PtRh2Ni3Al6 (Pmm2), +1.5% (100) biaxial strain
functional: PET-MAD-S 1.6 (machine-learned potential)
strain-induced change in total energy: 2.951 meV per atom
average in-plane normal stress (+ tensile, − compressive): 2.597 GPa

Cr3Hf2ZrN6 (Amm2), shear strain of +4.5% between the [010] and [100] directions
functional: PET-OMat-S (machine-learned potential)
strain-induced change in total energy: 7.498 meV per atom
shear stress: 5.091 GPa

ordered Ge0.2Si0.8 (R3m), uniaxial [11-20] strain of +1.5%
functional: GFN1-xTB (tight binding)
strain-induced change in total energy: 1.785 meV per atom
applied uniaxial stress (σ > 0 for tension): 1.692 GPa

La4ZrSi2O12 (R-3), -2.4% (0001) biaxial strain
functional: PBEsol
strain-induced change in total energy: 15.46 meV per atom
average in-plane normal stress (+ tensile, − compressive): -8.792 GPa

Ni3AgCu2Bi2 (Pmm2), uniaxial [010] strain of -1.6%
functional: SevenNet-0 (machine-learned potential)
remark: doubtful: it relaxed to a cell whose proportions differ from the given one's by over 8%
strain-induced change in total energy: 0.502 meV per atom
applied uniaxial stress (σ > 0 for tension): -0.591 GPa

ordered MoSe1.5Te0.5 (Imm2), +3% biaxial strain in (010), no Poisson relaxation
functional: MACE-MPA-0+D3(BJ) (machine-learned potential)
strain-induced change in total energy: 20.21 meV per atom
average in-plane normal stress (+ tensile, − compressive): 4.600 GPa

ZrNbO4 (P-4m2), +1.5% biaxial strain in the (001) plane
functional: PBEsol
strain-induced change in total energy: 8.407 meV per atom
average in-plane normal stress (+ tensile, − compressive): 8.586 GPa

HfSiC2 (P63mc), -2.25% biaxial strain in the (0001) plane, other dimensions held
functional: PBEsol
strain-induced change in total energy: 17.22 meV per atom
average in-plane normal stress (+ tensile, − compressive): -9.731 GPa

ordered Sn0.75Si0.25O2 (R-3), +3% biaxial strain in (10-10), no Poisson relaxation
functional: PET-OMat-S (machine-learned potential)
strain-induced change in total energy: 26.56 meV per atom
average in-plane normal stress (+ tensile, − compressive): 12.44 GPa

Ag11CuSn4 (Fmm2), +3% biaxial strain in (010), no Poisson relaxation
functional: PET-OMAD-S (machine-learned potential)
strain-induced change in total energy: 18.08 meV per atom
average in-plane normal stress (+ tensile, − compressive): 4.880 GPa

Sr2PtPd3As4 (Cm), -2.4% (001) biaxial strain
functional: PET-MAD-S 1.6 (machine-learned potential)
strain-induced change in total energy: 10.63 meV per atom
average in-plane normal stress (+ tensile, − compressive): -3.415 GPa

zircon-type cerium vanadate, +1.6% biaxial strain in (100), no Poisson relaxation
functional: SevenNet-l3i5 (machine-learned potential)
strain-induced change in total energy: 6.343 meV per atom
average in-plane normal stress (+ tensile, − compressive): 4.096 GPa